Within optPBE-vdW, Co substituting for Pt in Mg5Rh2Pt in Pbam (1 in 4) is found to have an energy of substitution of 2.32 eV.
Sr_La (site 1 of 2) in tetragonal La-Ti-Pd compound La3TiPd12 in P4/mmm, #123 (1 out of 6) was studied in WC (remark: doubtful: it includes the strain energy of another functional's geometry), where its energy of substitution equals 1.44 eV.
Tl_Al (next to 5 Al) in tetragonal Ba-Rh-Al compound BaRhAl6 in P4/mmm, #123 (1 out of 24) was studied in HSE06, where its energy of substitution equals 0.22 eV.
Mn_Mg in monoclinic Ba-Sr-Mg compound BaSr2Mg in C2/m, #12 (1 out of 8) was studied in HSE06 (remark: doubtful: it includes the strain energy of another functional's geometry), where its energy of substitution equals 0.77 eV.
W substituting for Ti (site 2 of 3) in Ti10Ga6N in P-31m (1 in 20) was studied in MACE-MPA-0 (machine-learned potential), where its energy of substitution equals 0.57 eV.
Within r²SCAN, Te_B in cubic AgBC4N4 in P-43m, #215 (1 out of 4) (remark: doubtful: the cell isn't fully relaxed) is found to have an energy of substitution of 5.85 eV.
Within HSE06, In_Ag in orthorhombic Ti-Ag-Cu compound Ti3AgCu4 in Pmm2, #25 (1 out of 4) (remark: doubtful: it includes the strain energy of another functional's geometry) is found to have an energy of substitution of -0.42 eV.
Se_At in trigonal GeBrAt in P3m1, #156 (1 out of 9) was studied in r²SCAN+rVV10, where its energy of substitution equals 0.84 eV.
Within vdW-DF3-opt2, Cd_Zn in orthorhombic yttrium indium zinc sulfide YInZnS3 in Cmcm, #63 (1 out of 6) (remark: doubtful: it includes the strain energy of another functional's geometry) is found to have an energy of substitution of 0.58 eV.
Bi substituting for Sn (next to 3 Ag and 6 Lu) in LuAgSn in P31m (1 in 9) was studied in r²SCAN, where its energy of substitution equals 0.50 eV.
Within r²SCAN, Pd substituting for Au in Ca2AuAg in Fm-3m (1 in 8) is found to have an energy of substitution of 0.35 eV.
Within r²SCAN+rVV10, Ru_Pt (site 1 of 3) in orthorhombic lanthanum platinum copper silicide La2Pt4CuSi3 in C222, #21 (1 out of 12) (remark: doubtful: it includes the strain energy of another functional's geometry) is found to have an energy of substitution of 0.32 eV.
Ge_As in tetragonal yttrium iron arsenide YFe4As2 in P42/mnm, #136 (1 out of 8) was studied in SOGGA (remark: doubtful: it includes the strain energy of another functional's geometry), where its energy of substitution equals 0.55 eV.
Zr substituting for Ti (3-fold site) in Ti3ZnC2 in P63/mmc (1 in 24) was studied in PBEsol, where its energy of substitution equals 0.28 eV.
Within PBEsol, Zn_Ge in cubic vanadium iridium germanide V6IrGe in Pm-3, #200 (1 out of 4) is found to have an energy of substitution of 1.26 eV.
Nb_Si (site 1 of 2) in 4H-SiC (1 out of 16) was studied in r²SCAN, where its energy of substitution equals 3.38 eV.
Within optB88-vdW, Pd_Ir (11-fold site) in rhombohedral Sc-Hf-Ir compound Sc2Hf2Ir3 in R-3m, #166 (1 out of 21) (remark: doubtful: it includes the strain energy of another functional's geometry) is found to have an energy of substitution of 0.96 eV.
Within r²SCAN, Ni_Cu in tetragonal La-Cu-Zn compound La4CuZn in P4/mmm, #123 (1 out of 4) is found to have an energy of substitution of -0.02 eV.
Within PET-MAD-S 1.6+D3(BJ) (machine-learned potential), Li_Mg in orthorhombic magnesium gold copper oxide MgAuCuO4 in Imma, #74 (1 out of 4) (remark: doubtful: it relaxed to a cell whose proportions differ from the given one's by over 8%) is found to have an energy of substitution of 2.64 eV.
Pt_Nb (site 1 of 2) in triclinic bismuth niobium oxide BiNbO4 in P-1, #2 (1 out of 4) was studied in HSE06 (remark: doubtful: it includes the strain energy of another functional's geometry), where its energy of substitution equals 9.77 eV.
Bi_Lu in fergusonite LuTaO4 in C2/c, #15 (1 out of 4) was studied in MACE-MPA-0 (machine-learned potential), where its energy of substitution equals 6.68 eV.
Zn_Ge in orthorhombic V5B2Ge in Fmmm, #69 (1 out of 4) was studied in GAM, where its energy of substitution equals 2.71 eV.
B_C in monoclinic HfNb3CN2 in C2, #5 (1 out of 5) was studied in HSE06, where its energy of substitution equals 0.56 eV.
Within SOGGA11, Ag_Sr (4-fold site) in orthorhombic strontium hafnium oxide SrHfO3 in Cmcm, #63 (1 out of 8) is found to have an energy of substitution of 6.70 eV.
Within LDA, Bi substituting for Mo in Mg2Mo3O8 in P63mc (1 in 6) (remark: doubtful: it includes the strain energy of another functional's geometry) is found to have an energy of substitution of 5.65 eV.
Nb_Si in β-Y2Si2O7 (1 out of 6) was studied in r²SCAN+D3(BJ), where its energy of substitution equals 2.75 eV.
Within optPBE-vdW, N_C (site 1 of 2) in monoclinic niobium titanium carbide Nb2TiC3 in C2/m, #12 (1 out of 18) (remark: doubtful: it includes the strain energy of another functional's geometry) is found to have an energy of substitution of -1.38 eV.
Pb_Al in trigonal ordered Hf0.5Ti1.5Al in P-3m1, #164 (1 out of 12) was studied in PBEsol, where its energy of substitution equals 0.70 eV.
As_Te (site 1 of 2) in monoclinic Al2Te2BrI in Cm, #8 (1 out of 12) was studied in PET-OMAD-S+D3(BJ) (machine-learned potential), where its energy of substitution equals 0.88 eV.
Ni substituting for Ge in alpha-quartz GeO2 in P3121 (1 in 9) was studied in r²SCAN+rVV10, where its energy of substitution equals 5.03 eV.
Cs substituting for Ba (site 1 of 2) in NaBa3Ru2O9 in P-3m1 (1 in 6) was studied in r²SCAN+SOC (remark: doubtful: it includes the strain energy of another functional's geometry), where its energy of substitution equals 4.65 eV.
Within HSE06, Zn substituting for Cd in Rb2MgCdF6 in Fm-3m (1 in 4) is found to have an energy of substitution of -0.37 eV.